Calculated properties

gas-phase reaction AlH2(NEtMe) → AlH(NEtMe) + H by r2SCAN-D4//PBE0-D3(BJ) (remark: not checked against measurements) → bond strength as the dissociation enthalpy at T = 298 K 339.2 kJ mol⁻¹
CH3C(N)NC(CH2)CH2 adsorbed on Cu(111) by optB88-vdW//rev-vdW-DF2 (remark: the same calculation in rev-vdW-DF2 missed its lab check) → formation energy referenced to gas-phase CH4, NH3 and H2 6.39 eV
bare (100) face of TiN, W atom (bonded to 6 C) of intact adsorbed W(CO)6, θ = 0.86 nm⁻² by RPBE ΔSCF on r2SCAN+rVV10 geometries (remark: its lab check passed, but had no case like this; its calibration, in a metal, may not carry over; less sure for a transition metal in a compound) → W 4f7/2 core-level binding energy relative to E_F (calibrated against one experimental peak) 31.94 eV
bare Mo(110), C atom (bonded to 2 H, O and C; one of 4 alike) of intact adsorbed Si(OEt)4, coverage 0.89 per nm² by r2SCAN ΔSCF on r2SCAN+rVV10 geometries (remark: not checked against measurements; partly dissociated, with a bond stretched by over 18%) → core-level C 1s binding-energy shift (relative to C bonded to 2 H, O and C in gaseous Si(OEt)4, after adding the adsorbate-free surface's work function) -0.91 eV, initial-state part of the C 1s shift (relative to C bonded to 2 H, O and C in gaseous Si(OEt)4, after adding the adsorbate-free surface's work function) 1.41 eV, final-state (screening) part of the C 1s shift (relative to C bonded to 2 H, O and C in gaseous Si(OEt)4, after adding the adsorbate-free surface's work function) -2.32 eV